adsorbed F₂ on alpha-quartz SiO₂(0001), 9.7 geminal SiOH/nm², coverage 0.70 per nm², reacted: split into OHF (with OH from the surface, unbound) and F (on Si), 1 F-F bond opened by RPBE-D3//r2SCAN+rVV10 (remark: the same calculation in r2SCAN+rVV10 missed its lab check; other products may be lower) => adsorption energy of the reacted state relative to the gas-phase molecule (negative if exothermic) -1.65 eV
HF adsorbed on hydroxylated tetragonal SrTiO3(001), SrO-ended, with 3.3 OH that bridge two Sr and 3.3 lattice OH per nm², coverage 0.83 per nm², reacted: split into F (on Sr) and H (on O), 1 F-H bond opened by rev-vdW-DF2//r2SCAN+rVV10 (remark: not checked against measurements; the real surface's reconstruction is left out; the surface is metastable, as it has a lower form) => adsorption energy of the reacted state relative to the gas-phase molecule (negative if exothermic) -1.74 eV
clean p(2×2) Si(100) with tilted (buckled) surface dimers and adsorbed AsH₃, coverage 0.85 per nm², reacted: split into AsH2 (on Si) and H (on Si), 1 As-H bond opened by r2SCAN+rVV10 (remark: this method missed its lab check; other products may be lower) => adsorption energy of the reacted state relative to the gas-phase molecule (negative if exothermic) -2.23 eV
MeOH adsorbed on bare β-Si3N4(0001), coverage 0.67 per nm², reacted: split into CH3O (on Si) and H (on N), 1 O-H bond opened by ωB97M-V//r2SCAN+rVV10 (remark: not checked against measurements; the surface is metastable, as it has a lower form) => adsorption energy of the reacted state relative to the gas-phase molecule (negative if exothermic) -4.01 eV
acetic acid adsorbed on bare monoclinic HfO2(001), coverage 0.95 per nm², reacted: split into C2H3O (on Hf and O) and OH (on Hf), 1 C-O bond opened by HSE06-D3//r2SCAN+rVV10 (remark: the surface is metastable, as it has a lower form; other products may be lower) => adsorption energy of the reacted state relative to the gas-phase molecule (negative if exothermic) -3.64 eV
SiH₂I₂ on the Ge(100)-(2×1):Cl surface, one Cl on every dimer atom, coverage 0.78 per nm², reacted: split into SiH2ClI (with Cl from the surface, unbound) and I (on Ge), 1 I-Si bond opened by RPBE-D3//r2SCAN+rVV10 (remark: not checked against measurements; other products may be lower) => adsorption energy of the reacted state relative to the gas-phase molecule (negative if exothermic) -0.69 eV
ZrCp(NMe2)3 adsorbed on hydroxylated wurtzite ZnO(10-10), with 3.0 terminal OH, 3.0 bridging OH and 3.0 H2O per nm², coverage 0.75 per nm², reacted: ZrC11H24N3 (with H from the surface, on O) by r2SCAN+rVV10 (remark: not checked against measurements; other products may be lower) => adsorption energy of the reacted state relative to the gas-phase molecule (negative if exothermic) -1.74 eV
tricarbonyl(2,3-dimethylbutadiene)ruthenium adsorbed on W(110), with half a layer of O in threefold hollows (2×1), coverage 0.88 per nm², reacted: split into RuC8H10O2 (on W) and CO (on W), 1 Ru-C bond opened by r2SCAN+rVV10 (remark: not checked against measurements; other products may be lower) => adsorption energy of the reacted state relative to the gas-phase molecule (negative if exothermic) -2.00 eV
WCl₅ adsorbed on the clean m-ZrO₂(1̄11) surface, coverage 0.75 per nm², reacted: split into WCl4 (on O and Zr) and Cl (on Zr), 1 W-Cl bond opened by r2SCAN+rVV10 (remark: not checked against measurements; other products may be lower) => adsorption energy of the reacted state relative to the gas-phase molecule (negative if exothermic) -3.97 eV
Si₂H₆ adsorbate on dimerized Si₀.₅Ge₀.₅(100), 2×1 reconstruction, every dimer atom carrying exactly one Cl, coverage 0.82 per nm², reacted: split into SiH3Cl (with Cl from the surface, unbound) and SiH3 (on Ge), 1 Si-Si bond opened by RPBE-D3//r2SCAN+rVV10 (remark: not checked against measurements; one random arrangement of the alloy; other products may be lower) => adsorption energy of the reacted state relative to the gas-phase molecule (negative if exothermic) -0.82 eV
SiMe2Cl2 adsorbed on amorphous Al2O3 with 7.2 OH per nm², coverage 0.90 per nm², reacted: split into SiC2H6Cl (on O) and Cl (unbound), 1 Si-Cl bond opened by RPBE-D3//r2SCAN+rVV10 (remark: not checked against measurements; one small patch, and a learned potential made the glass; the surface is metastable, as it has a lower form; other products may be lower) => adsorption energy of the reacted state relative to the gas-phase molecule (negative if exothermic) -1.35 eV
GaMe3 adsorbed on bare Al(111), coverage 0.91 per nm², reacted: split into GaC2H6 (on Al) and CH3 (on Al), 1 Ga-C bond opened by vdW-DF2 (remark: the same calculation in r2SCAN+rVV10 missed its lab check; other products may be lower) => adsorption energy of the reacted state relative to the gas-phase molecule (negative if exothermic) -0.62 eV
Al(NMe2)3 adsorbed on hydroxylated anatase TiO2(001), with 4.7 terminal OH per nm², coverage 0.78 per nm², reacted: AlC6H20N3 (with H2 from the surface, on O) by RPBE-D3//r2SCAN+rVV10 (remark: not checked against measurements; the real surface's reconstruction is left out; counts from the monomer, though the vapour can be largely dimers; other products may be lower) => adsorption energy of the reacted state relative to the gas-phase molecule (negative if exothermic) -3.35 eV
SiH2(NEt2)2 adsorbed on bare Ir(111), coverage 0.63 per nm², reacted: split into SiC8H20N2 (on Ir) and 2 × H (on Ir), 2 Si-H bonds opened by r2SCAN+rVV10 (remark: this method missed its lab check; other products may be lower) => adsorption energy of the reacted state relative to the gas-phase molecule (negative if exothermic) -4.59 eV
GeH₄/Cu(111), clean surface, coverage 1.14 per nm², reacted: split into GeH3 (on Cu) and H (on Cu), 1 Ge-H bond opened by RPBE (remark: the same calculation in r2SCAN+rVV10 missed its lab check; other products may be lower) => adsorption energy of the reacted state relative to the gas-phase molecule (negative if exothermic) -0.19 eV
SiMe3Cl adsorbed on bare NiSi(010), in the setting Pnma, whose b is the shortest axis, coverage 0.89 per nm², reacted: split into SiC3H9 (on Si) and Cl (on Si), 1 Si-Cl bond opened by r2SCAN+rVV10 (remark: not checked against measurements; the thin slab distorts; the surface is metastable, as it has a lower form; other products may be lower) => adsorption energy of the reacted state relative to the gas-phase molecule (negative if exothermic) -1.73 eV
SiH₂/Ru(0001), clean surface, coverage 0.99 per nm², reacted: split into SiH (on Ru) and H (on Ru), 1 Si-H bond opened by RPBE (remark: the same calculation in r2SCAN+rVV10 missed its lab check; other products may be lower) => adsorption energy of the reacted state relative to the gas-phase molecule (negative if exothermic) -4.25 eV
EtSH adsorbed on bare hexagonal La2O3(0001), coverage 0.83 per nm², reacted: split into C2H5S (on La) and H (on O), 1 S-H bond opened by ωB97M-V//r2SCAN+rVV10 (remark: not checked against measurements; other products may be lower) => adsorption energy of the reacted state relative to the gas-phase molecule (negative if exothermic) -1.30 eV
NH3 adsorbed on GaN(0001), with three Cl for every four top Ga atoms, coverage 0.95 per nm², reacted: its N on 1 Ga, Cl came loose from the slab, and in the surface 4 Ga-Cl bonds opened and 1 Ga-Cl bond formed by ωB97M-V//r2SCAN+rVV10 (remark: not checked against measurements; the slab has an unscreened polarization field; other products may be lower) => adsorption energy of the reacted state relative to the gas-phase molecule (negative if exothermic) -1.54 eV
adsorbed H₂S on the clean (001) surface of C54-TiSi₂, coverage 0.64 per nm², reacted: split into SH (on Si and Ti) and H (on Si and Ti), 1 S-H bond opened by RPBE (remark: not checked against measurements; the thin slab distorts; the surface is metastable, as it has a lower form; other products may be lower) => adsorption energy of the reacted state relative to the gas-phase molecule (negative if exothermic) -1.19 eV
AlH3(NMe3) adsorbed on bare Mo(110), coverage 0.89 per nm², reacted: split into AlC3H11N (on Mo) and H (on Mo), 1 Al-H bond opened by vdW-DF2 (remark: the same calculation in r2SCAN+rVV10 missed its lab check; other products may be lower) => adsorption energy of the reacted state relative to the gas-phase molecule (negative if exothermic) -2.43 eV